Within HSE, La on the Ba site (La$_{\mathrm{Ba}}$) (site 2 of 4) in intermetallic Ba$_7$Al$_{13}$ (P$\bar{3}$m1, no. 164) (sublattice concentration 1/14) is found to have a DOS within ~0.4 eV of E$_F$ of 0.384 states/eV per atom. a (100)-oriented intermetallic CoGa$_2$ surface (I4/mmm, no. 139) (4.0-Å-thick slab) was studied in GGA-PBEsol (remark: doubtful), where its DOS within ~0.2 eV of E$_F$ equals 0.754 states/eV per atom. a (0001)-oriented intermetallic Ta$_3$Mo$_4$ surface (R$\bar{3}$m, no. 166) (19.5-Å-thick slab) was studied in HISS, where its work function φ equals 3.9 eV. Within r²SCAN, a neutral Ag-on-Al antisite (site 2 of 3) in Sr2AuAg3Al4 (P-4m2) (30-atom cell, from the pure elements) is found to have an E$_{form}$ of 0.4 eV. Ag substituting for Fe (site 2 of 5) in Fe5Co2Ni (R3m) (1 in 20) was studied in GGA-PBEsol, where its DOS within ~0.4 eV of E$_F$ equals 0.983 states/eV per atom, its spin polarisation of the electronic states near the Fermi level equals -47.82 %, its total magnetization of the cell equals 65.46 Bohr magnetons and its largest single-site spin moment (m$_{max}$) equals 2.679 Bohr magnetons. Within r2SCAN+rVV10, Zr on the Ag site (Zr$_{\mathrm{Ag}}$) (site 1 of 2) in Ag$_3$PS$_4$ (Pmn2$_1$, no. 31) (sublattice concentration 1/12) is found to have a total magnetization of the cell of 1 Bohr magnetons and a largest single-site spin moment (m$_{max}$) of 0.270 Bohr magnetons. Within HSE, Nb10CuRh (C2/m) is found to have a volume per atom of 17 Å3/atom. Within WC, In substituting for Mg in MgLa2GeO6 (R-3) (1 in 4) (remark: doubtful: it includes the strain energy of another functional's geometry) is found to have a substitution energy of 5.7 eV. RbCrSe$_2$ (rubidium chromium selenide) (P$\bar{3}$m1, no. 164) was studied in LDA, where its directionally averaged hole effective mass (harmonic mean) equals 2.175 m₀ and its largest single-site spin moment (m$_{max}$) equals 2.829 Bohr magnetons. A neutral missing Mn atom (v$_{\mathrm{Mn}}$) (4-fold site) in Cr$_3$Mn$_3$O$_8$ (chromium manganese oxide) (C2/m, no. 12) (pure-element reservoirs, 28-atom supercell) was studied in r2SCAN+rVV10 (remark: not the ground state; doubtful: it includes the strain energy of another functional's geometry), where its E$_{form}$ equals 3.2 eV. Ca2Pb4Te2Se3S (Pmmm) was studied in r²SCAN (remark: doubtful), where its directionally averaged hole effective mass (harmonic mean) equals 0.168 m₀. A neutral He interstitial (He$_{\mathrm{i}}$) in K$_2$AgCuF$_6$ (potassium silver copper fluoride) (I4/mmm, no. 139) (pure-element reservoirs, 30-atom supercell) was studied in GGA-PBEsol, where its E$_{form}$ equals 0.6 eV. Bi on the Sc site (Bi$_{\mathrm{Sc}}$) (next to 3 Ge, 10 Sc and 2 Te) in Sc$_{10}$Ge$_3$Te$_3$ (P$\bar{6}$2m, no. 189) (sublattice concentration 1/20) was studied in r²SCAN, where its DOS within ~0.4 eV of E$_F$ equals 0.755 states/eV per atom. Within GGA-PBEsol, the (100) surface of PtNi3 (I4/mmm) (3.6 Å film) is found to have a work function φ of 5.3 eV. Within PBEsol+D3(BJ), Ba2CdZnO2S2 (P3m1) (remark: doubtful: it includes the strain energy of another functional's geometry) is found to have a formation enthalpy of -1.9 eV/atom. Within r²SCAN, Sn on the Ta site (Sn$_{\mathrm{Ta}}$) in intermetallic TaFeRhZn (F$\bar{4}$3m, no. 216) (sublattice concentration 1/8) is found to have a DOS within ~0.4 eV of E$_F$ of 0.285 states/eV per atom. Bi substituting for Se in MgHg3Se4 (P-43m) (1 in 16) was studied in PET-MAD-S 1.6 (machine-learned potential), where its substitution energy equals 1.8 eV. The (101) surface of Zr2Ni2Au (P4/mbm) (10.4 Å film) was studied in HSE, where its DOS within ~0.2 eV of E$_F$ equals 0.506 states/eV per atom. Within PET-OMat-S (machine-learned potential), Bi on the Ge site (Bi$_{\mathrm{Ge}}$) in SrCu$_2$GeSe$_4$ (Ama2, no. 40) (sublattice concentration 1/4) is found to have a substitution energy of 0.9 eV. The (11$\bar{2}$0) surface plane of NiCuF$_6$ (nickel copper fluoride) (R$\bar{3}$, no. 148) (4.9-Å-thick slab) was studied in GGA-PBEsol, where its specific surface energy equals 0.7 J/m². Within CHGNet 0.3.0+D3(BJ) (machine-learned potential), the (11-20) surface of InAl3PAs3 (P3m1) (4.0 Å film) is found to have a specific surface energy of 0.6 J/m². Within PBEsol+D3, C on the As site (C$_{\mathrm{As}}$) (site 3 of 4) in Ga$_4$Al$_3$As$_4$Sb$_3$ (P1, no. 1) (sublattice concentration 1/8) is found to have a calculated energy of the lowest unoccupied state relative to the highest occupied state of 0.000 eV. The (010) surface plane of RbKS (rubidium potassium sulfide) (Pnma, no. 62) (9.9-Å-thick slab) was studied in r2SCAN+D4+SOC, where its calculated E$_g$^dir equals 2.206 eV. Within BEEF-vdW, Tl substituting for In (site 2 of 3) in Ba2Pd3AgIn4 (C222) (1 in 12) is found to have a substitution energy of 0.4 eV.